DFT results

Calculations on Rb2TiP2 in Ibam with r2SCAN yield a density of 2.92 g/cm³, an energy above competing phases of -49 meV/atom and a cohesive energy of 3.41 eV/atom. Calculations on H3LuNTh in P3m1, #156 with r2SCAN yield a density of 10.61 g/cm³, an energy above competing phases of 141 meV/atom, a cohesive energy of 4.65 eV/atom and a states at Fermi level of 0.29 per eV per atom. With r2SCAN, we obtain for InK2LuSe4 in R-3m, #166 a density of 5.14 g/cm³, an energy above competing phases of 28 meV/atom and a cohesive energy of 3.84 eV/atom. With rev-vdW-DF2, we obtain for Cl2Lu2N in P-3m1, #164 a density of 7.60 g/cm³ and a states at Fermi level of 0.231 per eV per atom. Calculations on As2CaLi4 in P6_3/mmc, #194 with r2SCAN yield a density of 2.87 g/cm³, an energy above competing phases of 27 meV/atom and a cohesive energy of 2.99 eV/atom. Measurements on Cu2O2Sr (I41/amd) find a density of 5.54 g/cm³ (single crystal, X-ray density, X-ray diffraction). With r²SCAN+rVV10, we obtain for Cu2O2Sr in I4_1/amd, #141 a density of 5.71 g/cm³, an energy above competing phases of 41 meV/atom and a cohesive energy of 4.73 eV/atom. Calculations on Na4Nb3O12Sb in R3c, #161 with r2SCAN yield a density of 4.82 g/cm³, an energy above competing phases of 8 meV/atom and a cohesive energy of 5.51 eV/atom. Calculations on CaNiO2 in R-3m, #166 with r²SCAN+U yield a density of 4.88 g/cm³.